First-principles data

When Ca8Rh (Fm-3m) is calculated with PET-OMat-S (machine-learned potential), the volume is 38.5 Å³ per atom.

When MgHgGePbP4 (I-4) is calculated with DFT-r2SCAN, the mean electron effective mass is 0.05 electron masses.

We ran DFT-HSE06 on LuTlPo2 (R-3m) and found that its theoretical band gap is 0.87 eV.

When Cd substituting for Al (site 2 of 7) in Al7P3As4 (R3m) (1 in 21) is calculated with DFT-r2SCAN (remark: doubtful), the substitution energy is 1.93 eV.